compound; space group; case; method; result
HfW₃Pd₄Si₄; Pm; -; DFT-PBEsol; heat of formation -0.5 eV per atom
ordered Hg₀.₅Zn₀.₅Se₀.₂₅Te₀.₇₅; R3m; phosphorus substitutional on selenium (PSe), substituted fraction x = 1/4; hybrid DFT (HSE06); energy of substitution 1.7 eV
BaNiSn₂ (112̄0); R3̄m; 6.5 Å thick; hybrid DFT (HSE06); E_vac − EF 3.4 eV
Pb2SnSTe2; P3m1; (11-20) surface, 6.6 Å film; HISS; calculated bandgap 1.0 eV